First-principles data

Task: estimate the r2SCAN with semicore states result for a Zn atom (bonded to 4 O at 1.93 to 2.05 Å) in amorphous InGaZnO4 (defect-free, quenched sample 8) (remark: such values missed their lab check; a learned potential made the glass).
Answer: zinc-67 quadrupolar coupling C_Q -24.0 MHz